At the r2SCAN meta-GGA level, Ba2Cu12Zn5 (space group R-3m) shows an absorption cross section per particle volume (C_abs/V) for a small sphere immersed in water, 400 to 700 nm of 23 μm²/μm³ and an absorption cross section per particle volume (C_abs/V) for a small sphere immersed in water, 700 to 1350 nm of 2.9 μm²/μm³.
According to r2SCAN meta-GGA, the Mg-Pt-Ga compound Mg6PtGa2 (space group P-62m) has an absorption cross section per particle volume (C_abs/V) for a small sphere immersed in water, 400 to 700 nm of 11 μm²/μm³ and an absorption cross section per particle volume (C_abs/V) for a small sphere immersed in water, 700 to 1350 nm of 3.0 μm²/μm³.
At the r2SCAN meta-GGA level, MgCu9Sb2 (space group R-3m) shows an absorption cross section per particle volume (C_abs/V) for a small sphere immersed in water, 400 to 700 nm of 15 μm²/μm³ and an absorption cross section per particle volume (C_abs/V) for a small sphere immersed in water, 700 to 1350 nm of 2.8 μm²/μm³.
At the r2SCAN meta-GGA level, Y2ScPdGa3Ge2 (space group Amm2) shows an absorption cross section per particle volume (C_abs/V) for a small sphere immersed in water, 400 to 700 nm of 11 μm²/μm³ and an absorption cross section per particle volume (C_abs/V) for a small sphere immersed in water, 700 to 1350 nm of 4.5 μm²/μm³.
At the r2SCAN meta-GGA level, the calcium iridium nitride Ca3IrN3 (space group Cmcm) shows an absorption cross section per particle volume (C_abs/V) for a small sphere immersed in water, 400 to 700 nm of 6.7 μm²/μm³ and an absorption cross section per particle volume (C_abs/V) for a small sphere immersed in water, 700 to 1350 nm of 5.8 μm²/μm³.
According to r2SCAN meta-GGA, the V-Co-Ni-Ir compound VCoNiIr (space group Pmmm) has an absorption cross section per particle volume (C_abs/V) for a small sphere immersed in water, 400 to 700 nm of 6.9 μm²/μm³ and an absorption cross section per particle volume (C_abs/V) for a small sphere immersed in water, 700 to 1350 nm of 2.2 μm²/μm³.
At the r2SCAN meta-GGA level, the Sc-Pd-Cu-Zn compound ScPdCuZn (space group F-43m) shows an absorption cross section per particle volume (C_abs/V) for a small sphere immersed in water, 400 to 700 nm of 29 μm²/μm³ and an absorption cross section per particle volume (C_abs/V) for a small sphere immersed in water, 700 to 1350 nm of 2.8 μm²/μm³.
At the r2SCAN meta-GGA level, the La-Ir-Au-Al compound La2IrAu3Al4 (space group P-4m2) shows an absorption cross section per particle volume (C_abs/V) for a small sphere immersed in water, 400 to 700 nm of 22 μm²/μm³ and an absorption cross section per particle volume (C_abs/V) for a small sphere immersed in water, 700 to 1350 nm of 6.3 μm²/μm³.
According to r2SCAN meta-GGA, the Zn-In-Ga compound Zn2InGa6 (space group C2/m) has an absorption cross section per particle volume (C_abs/V) for a small sphere immersed in water, 400 to 700 nm of 4.6 μm²/μm³ and an absorption cross section per particle volume (C_abs/V) for a small sphere immersed in water, 700 to 1350 nm of 1.4 μm²/μm³.
According to r2SCAN meta-GGA, the Co-Ru-Al compound CoRu2Al3 (space group P4/mmm) has an absorption cross section per particle volume (C_abs/V) for a small sphere immersed in water, 400 to 700 nm of 22 μm²/μm³ and an absorption cross section per particle volume (C_abs/V) for a small sphere immersed in water, 700 to 1350 nm of 7.6 μm²/μm³.
According to r2SCAN meta-GGA, the rhodium zinc germanide RhZn2Ge2 (space group C2/m) has an absorption cross section per particle volume (C_abs/V) for a small sphere immersed in water, 400 to 700 nm of 12 μm²/μm³ and an absorption cross section per particle volume (C_abs/V) for a small sphere immersed in water, 700 to 1350 nm of 3.4 μm²/μm³.
At the r2SCAN meta-GGA level, MgZn (space group Pmma) shows an absorption cross section per particle volume (C_abs/V) for a small sphere immersed in water, 400 to 700 nm of 6.5 μm²/μm³ and an absorption cross section per particle volume (C_abs/V) for a small sphere immersed in water, 700 to 1350 nm of 1.5 μm²/μm³.
According to r2SCAN+U, BaMo2(PO4)3 (space group R-3c) has an absorption cross section per particle volume (C_abs/V) for a small sphere immersed in water, 400 to 700 nm of 2.4 μm²/μm³ and an absorption cross section per particle volume (C_abs/V) for a small sphere immersed in water, 700 to 1350 nm of 1.5 μm²/μm³.
At the r2SCAN meta-GGA level, the Y-Rh-Ir-In compound Y3Rh2IrIn3 (space group P-62m) shows an absorption cross section per particle volume (C_abs/V) for a small sphere immersed in water, 400 to 700 nm of 16 μm²/μm³ and an absorption cross section per particle volume (C_abs/V) for a small sphere immersed in water, 700 to 1350 nm of 6.3 μm²/μm³.
At the r2SCAN meta-GGA level, the Ni-Co-Al compound Ni2CoAl (space group I4/mmm) shows an absorption cross section per particle volume (C_abs/V) for a small sphere immersed in water, 400 to 700 nm of 16 μm²/μm³ and an absorption cross section per particle volume (C_abs/V) for a small sphere immersed in water, 700 to 1350 nm of 4.4 μm²/μm³.
According to r2SCAN meta-GGA, the La-Cu-Au compound LaCu2Au (space group Cmcm) has an absorption cross section per particle volume (C_abs/V) for a small sphere immersed in water, 400 to 700 nm of 21 μm²/μm³ and an absorption cross section per particle volume (C_abs/V) for a small sphere immersed in water, 700 to 1350 nm of 5.0 μm²/μm³.
According to r2SCAN meta-GGA, the Mg-Au-Zn compound Mg3Au2Zn (space group P4/mmm) has an absorption cross section per particle volume (C_abs/V) for a small sphere immersed in water, 400 to 700 nm of 6.8 μm²/μm³ and an absorption cross section per particle volume (C_abs/V) for a small sphere immersed in water, 700 to 1350 nm of 1.5 μm²/μm³.
According to r2SCAN meta-GGA, YAgGe2 (space group P4/mmm) has an absorption cross section per particle volume (C_abs/V) for a small sphere immersed in water, 400 to 700 nm of 16 μm²/μm³ and an absorption cross section per particle volume (C_abs/V) for a small sphere immersed in water, 700 to 1350 nm of 3.6 μm²/μm³.
At the r2SCAN meta-GGA level, the Y-Ru-Cu compound Y3RuCu2 (space group P4/mmm) shows an absorption cross section per particle volume (C_abs/V) for a small sphere immersed in water, 400 to 700 nm of 24 μm²/μm³ and an absorption cross section per particle volume (C_abs/V) for a small sphere immersed in water, 700 to 1350 nm of 7.3 μm²/μm³.
At the r2SCAN meta-GGA level, the Ag-Au-Zn compound Ag5AuZn6 (space group Cmmm) shows an absorption cross section per particle volume (C_abs/V) for a small sphere immersed in water, 400 to 700 nm of 22 μm²/μm³ and an absorption cross section per particle volume (C_abs/V) for a small sphere immersed in water, 700 to 1350 nm of 0.61 μm²/μm³.
According to r2SCAN meta-GGA, the yttrium rhodium silicide Y2RhSi3 (space group Fmmm) has an absorption cross section per particle volume (C_abs/V) for a small sphere immersed in water, 400 to 700 nm of 13 μm²/μm³ and an absorption cross section per particle volume (C_abs/V) for a small sphere immersed in water, 700 to 1350 nm of 5.7 μm²/μm³.
At the r2SCAN+rVV10 level, the yttrium zirconium antimonide Y3ZrSb5 (space group P63/mcm) shows an absorption cross section per particle volume (C_abs/V) for a small sphere immersed in water, 400 to 700 nm of 13 μm²/μm³ and an absorption cross section per particle volume (C_abs/V) for a small sphere immersed in water, 700 to 1350 nm of 3.9 μm²/μm³.
At the r2SCAN meta-GGA level, the Ca-Rh-Au compound Ca7Rh2Au2 (space group Imm2) shows an absorption cross section per particle volume (C_abs/V) for a small sphere immersed in water, 400 to 700 nm of 28 μm²/μm³ and an absorption cross section per particle volume (C_abs/V) for a small sphere immersed in water, 700 to 1350 nm of 6.4 μm²/μm³.
According to r2SCAN meta-GGA, Sr3Zn2Al7 (space group R-3m) has an absorption cross section per particle volume (C_abs/V) for a small sphere immersed in water, 400 to 700 nm of 14 μm²/μm³ and an absorption cross section per particle volume (C_abs/V) for a small sphere immersed in water, 700 to 1350 nm of 3.8 μm²/μm³.
At the r2SCAN meta-GGA level, the Y-Pd compound Y4Pd3 (space group R-3m) shows an absorption cross section per particle volume (C_abs/V) for a small sphere immersed in water, 400 to 700 nm of 31 μm²/μm³ and an absorption cross section per particle volume (C_abs/V) for a small sphere immersed in water, 700 to 1350 nm of 7.6 μm²/μm³.
At the r2SCAN meta-GGA level, the Nb-V-Zn compound Nb2VZn (space group P4/mmm) shows an absorption cross section per particle volume (C_abs/V) for a small sphere immersed in water, 400 to 700 nm of 10 μm²/μm³ and an absorption cross section per particle volume (C_abs/V) for a small sphere immersed in water, 700 to 1350 nm of 3.9 μm²/μm³.
According to r2SCAN meta-GGA, ScZrGe (space group P4/nmm) has an absorption cross section per particle volume (C_abs/V) for a small sphere immersed in water, 400 to 700 nm of 15 μm²/μm³ and an absorption cross section per particle volume (C_abs/V) for a small sphere immersed in water, 700 to 1350 nm of 5.6 μm²/μm³.
At the r2SCAN+rVV10 level, Ba2ScMg2Bi4 (space group C2/m) shows an absorption cross section per particle volume (C_abs/V) for a small sphere immersed in water, 400 to 700 nm of 11 μm²/μm³ and an absorption cross section per particle volume (C_abs/V) for a small sphere immersed in water, 700 to 1350 nm of 4.9 μm²/μm³.
At the r2SCAN meta-GGA level, the Zr-Rh-Au-Zn compound Zr3Rh2AuZn3 (space group P-62m) shows an absorption cross section per particle volume (C_abs/V) for a small sphere immersed in water, 400 to 700 nm of 14 μm²/μm³ and an absorption cross section per particle volume (C_abs/V) for a small sphere immersed in water, 700 to 1350 nm of 5.6 μm²/μm³.
At the r2SCAN meta-GGA level, the Y-Cu-Ag compound Y2CuAg (space group Fm-3m) shows an absorption cross section per particle volume (C_abs/V) for a small sphere immersed in water, 400 to 700 nm of 32 μm²/μm³ and an absorption cross section per particle volume (C_abs/V) for a small sphere immersed in water, 700 to 1350 nm of 7.1 μm²/μm³.
According to r2SCAN meta-GGA, V3CP (space group Cmcm) has an absorption cross section per particle volume (C_abs/V) for a small sphere immersed in water, 400 to 700 nm of 15 μm²/μm³ and an absorption cross section per particle volume (C_abs/V) for a small sphere immersed in water, 700 to 1350 nm of 4.4 μm²/μm³.
According to r2SCAN meta-GGA, the titanium chromium silicide Ti2Cr3Si (space group R-3m) has an absorption cross section per particle volume (C_abs/V) for a small sphere immersed in water, 400 to 700 nm of 11 μm²/μm³ and an absorption cross section per particle volume (C_abs/V) for a small sphere immersed in water, 700 to 1350 nm of 3.6 μm²/μm³.